Simulation summary

| Formula | Space group | Method | Result | expt. |
|---|---|---|---|---|
| C₁₆H₁₁Cl₃O₅ | P1̄ | r²SCAN+rVV10 shifted to the HSE06 gap | refractive index at 589 nm for light polarized at 42° to b 1.63; refractive index at 589 nm for light polarized at 50° to b 2.19; refractive index (589 nm, 30° from c) 2.69 | - |
| C₁₂H₈CoN₂O₆ | C2/c | r²SCAN+rVV10 shifted to the HSE06 gap | refractive index for 589 nm light polarised at an angle of 27° to the a-axis 1.79; refractive index (589 nm, 32° from c) 2.20; RI at 589 nm (along b) 2.32 | - |
| Li₂S₂O₆·2H₂O | Pnma | r²SCAN+rVV10 shifted to the HSE06 gap | index of refraction along a at a wavelength of 589 nm 1.63; RI at 589 nm (along b) 1.65; refractive index nc at 589 nm 1.66 | Li2S2O6(H2O)2 (orthorhombic): refractive index = 1.5487 (at 589 nm, least principal value); Li2S2O6(H2O)2 (phase not stated): refractive index = 1.5788 (at 589 nm, greatest principal value, 298 K) |
| MnNpCl5 | C2/c | r²SCAN+U+rVV10 shifted to the HSE06 gap | RI at 589 nm (along b) 1.71; refractive index (589 nm, 16° from c) 1.73; refractive index for 589 nm light polarised at an angle of 45° to the a-axis 1.76 | - |